Calculated properties

Cu2 S1 Se1 Te1 Zr1 (C2/m, no. 12) by r²SCAN -> EFG Vzz (Zr) 4.44 ×10²¹ V/m², ηQ(Zr) 0.43, Zr quadrupolar coupling magnitude 18.9 MHz, highest nuclear quadrupole resonance frequency of zirconium 5.49 MHz, EFG Vzz (Te) -12.1 ×10²¹ V/m², ηQ(Te) 0.34
Ge1 Mo1 O6 Sn1 (P4_2nm, no. 102) by r²SCAN -> magnetic moment per atom 0.0 Bohr magnetons per atom
Bi1 In9 Sn2 (P4/mmm, no. 123) by r²SCAN -> ρλ product along the least favorable axis 9.94 ×10⁻¹⁶ Ω m²
Ni1 Ru1 Ti1 Zn1 (Pmmm, no. 47) by r²SCAN -> ε′(633 nm) 8.7, optical dielectric constant (imaginary part, 633 nm) 37
Mg2Pt3O8 (C2/m) by r²SCAN -> DOS effective mass md* of the conduction band 4.1 m0, 300 K effective density of conduction-band states NC 2.1e+20 cm⁻³, energy separation to the next conduction band 0.28 eV, hole effective mass mp* 2.0 m0, mh* (DOS) 2.5 m0, hole effective density of states (Nv) at 300 K 9.7e+19 cm⁻³
Ba1 Ho2 S4 (Pnma, no. 62) by r2SCAN+rVV10 -> hole effective mass along the a axis 0.49 m0, effective mass of holes in the c direction 1.7 m0, hole effective mass along [010] 2.4 m0
Cs2Pm2ZrS6 (C2/m) by r2SCAN+rVV10 -> first-neighbor distance r(Zr–S) 2.60 angstrom, first-neighbor distance r(Pm–S) 2.81 angstrom, first-neighbor distance r(Cs–S) 3.45 angstrom
Hf3RuAl3Ge2 (P-62m) by r²SCAN -> bulk modulus 144 GPa
Bi3 La4 N2 (C2/m, no. 12) by r2SCAN+rVV10 -> atomic volume 30 Å³/atom
P2 Pd4 Sb1 Sr1 (P4/mmm, no. 123) by r²SCAN -> EFG Vzz (Sr) -2.13 ×10²¹ V/m², ηQ(Sr) 0.00, Sr quadrupolar coupling magnitude 15.7 MHz, highest nuclear quadrupole resonance frequency of strontium 2.61 MHz, EFG Vzz (Sb) 6.89 ×10²¹ V/m², ηQ(Sb) 0.00
MnNiAs6 (C2/m) by r²SCAN -> atomic volume 19 Å³/atom
C10H24GaN3 (P-1) by r2SCAN+rVV10 shifted to the HSE06 gap -> n(0) 1.62, high-frequency dielectric constant 2.64, n at 589 nm 1.64, birefringence in the long-wavelength limit 0.020, Δn(589 nm) 0.021, Abbe number 55
B1 H4 Na1 O4 (P2_12_12_1, no. 19) by r²SCAN -> bulk modulus 38 GPa
Ta3Be2 (P4/mbm) by r²SCAN -> width of the energy range where the principal components of Re ε differ in sign 0.00 eV, average imaginary part of the interband relative permittivity (800–2500 nm) 35
LaMnInS3 (P21/m) by r2SCAN+rVV10 -> avg. Bader charge (La) 1.90 e, avg. Bader charge (Mn) 1.17 e, avg. Bader charge (In) 0.63 e, avg. Bader charge (S) -1.23 e
Bi1 Pd3 Sb2 (Cmcm, no. 63) by r²SCAN -> width of the energy range where the principal components of Re ε differ in sign 0.00 eV, average imaginary part of the interband relative permittivity (800–2500 nm) 49